Computed values

Calculations on a Cl atom (bonded to Al, and to Cu of the surface; Cl-Al 2.17 Å, Cl-surface Cu 2.56 Å; one of 2 alike) of intact adsorbed Al2Cl6 on clean Cu(111) (areal coverage of 1.14 per square nanometer) with r²SCAN ΔSCF on r²SCAN+rVV10 geometries (remark: its lab check passed, but had no case like this; partly dissociated, with a bond stretched by over 18%; at best metastable, as a reacted form is lower) yield a core-level Cl 2p3/2 binding energy (from the Fermi level, calibrated to one measured line) of 199.24 eV. With HSE06 ΔSCF on r²SCAN+rVV10 geometries, we obtain for a Cl atom (bonded to Mo) of intact adsorbed MoCl5 on a-Al₂O₃ (7.2 OH/nm²) (areal coverage of 0.90 per square nanometer) (remark: its lab check passed, but had no case like this; one small patch, and a learned potential made the glass; the surface is metastable, as it has a lower form; less sure, as electrons probably drifted into a level that the hole pulls down) a core-level Cl 2p3/2 binding energy (from the vacuum level of the adsorbate-free surface, calibrated to one measured line) of 204.49 eV. With PBEsol ΔSCF on r²SCAN+rVV10 geometries, we obtain for a Cl atom (bonded to Ge of the surface) of reacted Cl2 (split into Cl (on Ge) and Cl (on Si)) on Si₀.₅Ge₀.₅(100) with every Si–Ge dimer saturated by OH (on Si) and H (on Ge), adjacent dimers in a row oppositely oriented (areal coverage of 0.82 per square nanometer) (remark: one random arrangement of the alloy; other products may be lower) a core-level Cl 2p3/2 binding energy (from the vacuum level of the adsorbate-free surface, calibrated to one measured line) of 203.22 eV. With r²SCAN ΔSCF on r²SCAN+rVV10 geometries, we obtain for a Cl atom (bonded to Hf of the surface; accepting an H bond from O) of reacted GeCl4 (split into Cl3Ge (on Hf and O) and Cl (on Hf)) on hydroxylated monoclinic HfO2(-111), with 2.3 terminal OH and 2.3 bridging OH per nm² (coverage 0.76 per nm²) (remark: its lab check passed, but had no case like this; other products may be lower) a core-level Cl 2p3/2 binding energy (from the vacuum level of the adsorbate-free surface, calibrated to one measured line) of 202.89 eV.